Computed values

compound	space group	system	theory	remark	direct multiphonon electron capture cross-section at 300 K, charge state -1 [cm²]
IGZO	P2/m	O$_\text{i}$, cation-ordered cell, M = 1 μB at charge -1, M = 0 μB at charge -2	DD-r2SCAN + one-dimensional multiphonon theory with HSE06 coupling	one charge is never the lowest (negative U); such values missed their lab check badly, and real capture can be far faster	2.5e-17